Simulation summary

K<sub>2</sub>MgIr<sub>8</sub>Al<sub>5</sub>Ge<sub>2</sub> [I4/mmm] by r²SCAN+rVV10 -> shear modulus 42 GPa, elastic modulus 101 GPa
Co<sub>2</sub>Pt<sub>7</sub> intermetallic [P-31m] by r2SCAN -> shear modulus 94 GPa, elastic modulus 251 GPa
strontium gadolinium magnesium oxide Sr<sub>5</sub>GdMg<sub>6</sub>O<sub>12</sub> [P2<sub>1</sub>/m] by r2SCAN -> shear modulus 67 GPa, elastic modulus 167 GPa
CsRbNi<sub>12</sub>In<sub>14</sub> intermetallic [P2/m] by r²SCAN+rVV10 -> shear modulus 33 GPa, elastic modulus 81 GPa
potassium strontium chromium phosphide KSr<sub>2</sub>Cr<sub>4</sub>P<sub>4</sub> [C2/m] by r²SCAN+rVV10 -> shear modulus 18 GPa, elastic modulus 45 GPa
cadmium sulfide CdS [Imm2] by r²SCAN+rVV10 -> shear modulus 9 GPa, elastic modulus 24 GPa [observed: CdS (P63mc): Young's modulus 45 GPa; CdS (hexagonal, P63mc): shear modulus 15 GPa (polycrystal, 293 K)]
cesium barium oxide CsBa<sub>16</sub>O<sub>16</sub> [Cmmm] by PBEsol -> shear modulus 12 GPa, elastic modulus 31 GPa
yttrium iridium silicide Y<sub>2</sub>IrSi [Amm2] by r2SCAN -> shear modulus 32 GPa, elastic modulus 86 GPa
zinc beryllium oxide ZnBe<sub>4</sub>O<sub>5</sub> [I-4] by r2SCAN -> shear modulus 124 GPa, elastic modulus 310 GPa
MnWSb<sub>7</sub>(BF<sub>4</sub>)<sub>7</sub>F<sub>36</sub> [Cmm2] by r²SCAN+rVV10 -> shear modulus 9 GPa, elastic modulus 23 GPa
iron germanide FeGe [Immm] by r2SCAN -> shear modulus 83 GPa, elastic modulus 203 GPa
NaGeSi<sub>2</sub>As<sub>3</sub> [P6<sub>3</sub>/m] by r²SCAN+rVV10 -> shear modulus 8 GPa, elastic modulus 22 GPa
sodium molybdenum oxide Na<sub>2</sub>Mo<sub>2</sub>O<sub>7</sub> [C2/m] by r2SCAN -> shear modulus 14 GPa, elastic modulus 36 GPa
lead platinum iridium oxide Pb<sub>4</sub>PtIr<sub>3</sub>O<sub>14</sub> [Pmna] by r2SCAN -> shear modulus 95 GPa, elastic modulus 241 GPa
sodium indium chromium sulfide Na<sub>2</sub>InCr<sub>2</sub>S<sub>6</sub> [C2/m] by r2SCAN -> shear modulus 21 GPa, elastic modulus 54 GPa
scandium platinum telluride Sc<sub>5</sub>Pt<sub>26</sub>Te<sub>10</sub> [I-4] by r2SCAN -> shear modulus 29 GPa, elastic modulus 71 GPa
Zr<sub>5</sub>CTe<sub>3</sub> [Pnma] by r2SCAN -> shear modulus 33 GPa, elastic modulus 82 GPa
magnesium titanium oxide MgTi<sub>8</sub>O<sub>6</sub> [P2/m] by r2SCAN -> shear modulus 113 GPa, elastic modulus 276 GPa
Rb7SrCe3GdS12 [P2] by r²SCAN+rVV10 -> shear modulus 21 GPa, elastic modulus 54 GPa
Ta24Os5Ir3 [Im-3] by PBEsol -> shear modulus 126 GPa, elastic modulus 327 GPa
ScTa<sub>24</sub>As<sub>16</sub>S<sub>16</sub> [Pm] by r2SCAN -> shear modulus 70 GPa, elastic modulus 173 GPa
IrCd<sub>4</sub> intermetallic [Im-3m] by r2SCAN -> shear modulus 33 GPa, elastic modulus 87 GPa
cesium scandium sulfide CsScS<sub>2</sub> [C2/c] by r2SCAN -> shear modulus 11 GPa, elastic modulus 28 GPa
NiAs-type MnSb [P6<sub>3</sub>/mmc] by r2SCAN -> shear modulus 34 GPa, elastic modulus 84 GPa
thallium uranium oxide TlUO<sub>3</sub> [Pm-3m] by r2SCAN -> shear modulus 64 GPa, elastic modulus 169 GPa
technetium beryllium silicide TcBe<sub>4</sub>Si [F-43m] by r2SCAN -> shear modulus 87 GPa, elastic modulus 225 GPa
Pt<sub>4</sub>Cu intermetallic [I4/m] by r2SCAN -> shear modulus 63 GPa, elastic modulus 174 GPa
Cs2Sc6S9 [P-31m] by r2SCAN -> shear modulus 30 GPa, elastic modulus 74 GPa
cesium lead indium bromide Cs<sub>6</sub>Pb<sub>5</sub>InBr<sub>18</sub> [P2<sub>1</sub>] by r²SCAN+rVV10 -> shear modulus 7 GPa, elastic modulus 19 GPa
Cd<sub>2</sub>Sn<sub>2</sub>Sb<sub>3</sub>As [C2] by r²SCAN+rVV10 -> shear modulus 21 GPa, elastic modulus 55 GPa
NbNi3 [P63/mmc] by r2SCAN -> shear modulus 99 GPa, elastic modulus 261 GPa
NaBi<sub>3</sub>O<sub>3</sub>SICl [Pmma] by r²SCAN+rVV10 -> shear modulus 18 GPa, elastic modulus 47 GPa